First-principles data

r²SCAN+SOC gives a neutral vacancy on the niobium sublattice (site 1 of 4) in tetragonal TaNb4CN4 (space group I4mm, #107) (50-atom supercell, referenced to the pure elements) (remark: doubtful: it includes the strain energy of another functional's geometry) a formation energy of 0.98 eV.

HSE06 predicts that a neutral vacancy on the oxygen sublattice (next to 1 Ta and 2 Ti) in monoclinic TiTaO4 (space group P2_1/c, #14) (36-atom supercell, referenced to the pure elements) (remark: doubtful: it includes the strain energy of another functional's geometry) has a formation energy of 7.79 eV.

HSE06 predicts that a neutral nickel antisite on the titanium site in tetragonal TiRh2Ni (space group P4/mmm, #123) (32-atom supercell, referenced to the pure elements) (remark: doubtful: it includes the strain energy of another functional's geometry) has a formation energy of 0.69 eV.

r²SCAN+SOC gives a neutral vacancy on the scandium sublattice (next to 7 Ir, 1 Pt and 6 Sc) in orthorhombic Sc6Ir5Pt (space group Cmmm, #65) (36-atom supercell, referenced to the pure elements) (remark: doubtful: it includes the strain energy of another functional's geometry) a formation energy of 3.92 eV.

MACE-MPA-0 (machine-learned potential) gives a neutral vacancy on the sulfur sublattice (site 2 of 2) in orthorhombic ordered Mg0.5Hg0.5S (space group Pmc2_1, #26) (32-atom supercell, referenced to the pure elements) a formation energy of 2.21 eV.

PBEsol predicts that a neutral Nb-on-Al antisite in TiNbCo5Al (space group P4/mmm) (32-atom cell, from the pure elements) has a formation energy of 2.52 eV.

PBEsol predicts that a neutral Sb-on-Sr antisite in SrSb2Se4 (space group Fdd2) (28-atom cell, from the pure elements) has a formation energy of 4.32 eV.

PET-OMAD-S (machine-learned potential) gives neutral interstitial cadmium in tetragonal ordered CdS0.5Se0.5 (space group I4_1/amd, #141) (32-atom supercell, referenced to the pure elements) a formation energy of 1.66 eV.

PET-MAD-S 1.6 (machine-learned potential) gives a neutral vacancy on the aluminum sublattice in cubic Sc6Al2CN (space group Fm-3m, #225) (40-atom supercell, referenced to the pure elements) a formation energy of 2.89 eV.

HSE06 predicts that a neutral Zn vacancy (site 2 of 2) in SrPd2Zn (space group C2/m) (36-atom cell, from the pure elements) (remark: doubtful: it includes the strain energy of another functional's geometry) has a formation energy of 1.50 eV.

LDA gives a neutral Cd-on-Pb antisite in PbCd3S4 (space group Pm) (32-atom cell, from the pure elements) (remark: doubtful: it includes the strain energy of another functional's geometry) a formation energy of -0.44 eV.

r2SCAN gives a neutral vacancy on the rhodium sublattice in tetragonal MgRh2Ga4 (space group P4_2/mnm, #136) (28-atom supercell, referenced to the pure elements) a formation energy of 2.21 eV.

PBEsol predicts that a neutral H interstitial in HfTiGe2O8 (space group Imm2) (24-atom cell, from the pure elements) has a formation energy of 0.26 eV.

PBEsol predicts that a neutral vacancy on the aluminum sublattice (next to 1 As and 3 P) in orthorhombic ordered AlP0.75As0.125Sb0.125 (space group Amm2, #38) (32-atom supercell, referenced to the pure elements) has a formation energy of 4.34 eV.

rVV10 gives a neutral W interstitial in W2SSe3 (space group P3m1) (48-atom cell, from the pure elements) a formation energy of 5.23 eV.

SevenNet-0 (machine-learned potential) gives neutral interstitial boron in tetragonal CaFeB (space group P4/nmm, #129) (24-atom supercell, referenced to the pure elements) a formation energy of 0.66 eV.

HSE06 gives a neutral bromine antisite on the palladium site in tetragonal Tl2PdBr4 (space group P4/mmm, #123) (28-atom supercell, referenced to the pure elements) a formation energy of 2.91 eV.

HSE06 predicts that a neutral vacancy on the nickel sublattice in rhombohedral SrNi2V2O8 (space group R-3, #148) (52-atom supercell, referenced to the pure elements) (remark: doubtful: it includes the strain energy of another functional's geometry) has a formation energy of 6.33 eV.

PET-OMat-S (machine-learned potential) predicts that a neutral vacancy on the titanium sublattice in cubic TiPdNi4 (space group F-43m, #216) (24-atom supercell, referenced to the pure elements) has a formation energy of 4.48 eV.

HSE06 predicts that a neutral vacancy on the magnesium sublattice in tetragonal MgV2Ga4 (space group I4/mmm, #139) (28-atom supercell, referenced to the pure elements) (remark: doubtful: it includes the strain energy of another functional's geometry) has a formation energy of 0.11 eV.

LDA predicts that a neutral selenium antisite on the silicon site (next to 2 Se and 2 Si) in a sheet of Si2Se (supercell size: 24 atoms, chemical potential limit: Se-rich) (remark: doubtful: it includes the strain energy of another functional's geometry) has a formation energy of 1.53 eV.

PBEsol predicts that a neutral Zr vacancy (14-fold site) in Zr6NiGa2 (space group P-62m) (27-atom cell, from the pure elements) has a formation energy of 2.89 eV.

r²SCAN+D3(BJ)+SOC gives a neutral vacancy on the platinum sublattice in cubic MgYPt2 (space group Fm-3m, #225) (32-atom supercell, referenced to the pure elements) (remark: doubtful: it includes the strain energy of another functional's geometry) a formation energy of 1.50 eV.

r2SCAN predicts that a neutral vacancy on the silver sublattice in tetragonal YPtAg2 (space group I4/mmm, #139) (36-atom supercell, referenced to the pure elements) has a formation energy of 0.75 eV.

MS1 predicts that a neutral zinc antisite on the cadmium site (site 2 of 3) in triclinic Cd3Hg2ZnTe6 (space group P1, #1) (36-atom supercell, referenced to the pure elements) (remark: doubtful: it includes the strain energy of another functional's geometry) has a formation energy of -0.01 eV.

SevenNet-0 (machine-learned potential) predicts that a neutral vacancy on the oxygen sublattice (next to 1 Sn and 1 Ti) in trigonal Ba3Ti2SnO9 (space group P-3m1, #164) (30-atom supercell, referenced to the pure elements) has a formation energy of 3.65 eV.

optB88-vdW predicts that a neutral vacancy on the nickel sublattice in monoclinic CaIrNi (space group C2/m, #12) (36-atom supercell, referenced to the pure elements) (remark: doubtful: it includes the strain energy of another functional's geometry) has a formation energy of 1.61 eV.

PBEsol predicts that a neutral Te vacancy (site 2 of 2) in La8SnBi3Te4 (space group R-3m) (32-atom cell, from the pure elements) has a formation energy of 4.21 eV.

r²SCAN-L gives a neutral vacancy on the titanium sublattice (next to 10 Al and 2 Ti) in orthorhombic Ti2PtAl3 (space group Imma, #74) (24-atom supercell, referenced to the pure elements) (remark: doubtful: it includes the strain energy of another functional's geometry) a formation energy of 2.40 eV.

r²SCAN+rVV10 gives a neutral vacancy on the germanium sublattice in monoclinic ordered CaSn0.5Ge0.5Se2 (space group P2/m, #10) (32-atom supercell, referenced to the pure elements) (remark: doubtful: it includes the strain energy of another functional's geometry) a formation energy of 0.94 eV.

r2SCAN predicts that a neutral vacancy on the titanium sublattice (site 1 of 4) in monoclinic Ti4TaRu3Cu2 (space group Cm, #8) (30-atom supercell, referenced to the pure elements) has a formation energy of 2.77 eV.

HSE06 predicts that a neutral vacancy on the germanium sublattice (4-fold site) in tetragonal SrRhGe3 (space group I4mm, #107) (25-atom supercell, referenced to the pure elements) (remark: doubtful: it includes the strain energy of another functional's geometry) has a formation energy of 1.76 eV.